Computed values

1. sodium thioarsenate (I-43m), Sn_{As} center, on 1 of 4 sublattice sites: PET-OMat-S (machine-learned potential) ΔE_sub 0.11 eV
2. (1 0 0)-oriented TaWSi4 surface (C2/m), 12.0 Å thick film: DFT-PBE surface formation energy 2.16 J m⁻²
3. TiZrN2 (P4/mmm): DFT-PBEsol electronic density of states near the Fermi level (within about 0.4 eV) 0.420 states/eV per atom
4. (1 1 0)-oriented Hf5CN4 surface (I4/m), 5.1 Å thick film: DFT-PBE average nearest-neighbor distance ⟨dNN⟩ 2.148 Å, separation of the film's two opposite outermost atomic planes 4.043 Å, shortest interatomic distance d_min 2.119 Å
5. ordered Ta0.5Nb0.5N (P-6), V_{Ta}⁰ center (3-fold site), calculated in a cell of 36 atoms: DFT-PBEsol average outward displacement of the defect's nearest neighbors 0.034 Å, max. displacement of host atoms 0.034 Å
6. NbOBrI (C2), two-dimensional crystal, 1 layer thick: DFT-PBE (remark: doubtful: it includes the strain energy of another functional's geometry) heat of formation -1.54 eV atom⁻¹
7. LaCo2Ge2 (I4/mmm), Gd substituting for La, 1 in 5: DFT-PBEsol lattice constant a 3.994 Å, unit cell dimension c 10.22 Å, average bond length at the dopant site (16 nearest neighbors) 3.181 Å, relative change in volume per atom -1.401 %
8. KLiTe (P4/nmm), O_{i}⁰ center, 24-atom simulation cell, -1% equibiaxial strain parallel to (001): DFT-PBE max. displacement of host atoms 0.372 Å